Crystal; System; Method; Remark; Initial-state O 1s binding-energy shift (relative to its element's mean in the defect-free film) [eV]; Initial-state O 1s binding-energy shift (relative to the same atom without the defect) [eV]
a-InGaZnO4; "O atom (bonded to 2 In and 2 Ga; 3.45 Å from the defect) at an O vacancy (charge +2; the missing O was bonded to 3 In and 1 Zn; nearest metals In at 2.2 Å, In at 2.4 Å, Zn at 2.5 Å, In at 2.5 Å and Zn at 3.1 Å)"; r2SCAN meta-GGA; "not checked against measurements; a learned potential made the glass; without the cell's charged background, about 0.2 eV higher per unit of positive charge; with the core hole its sign may differ"; 0.28; 0.16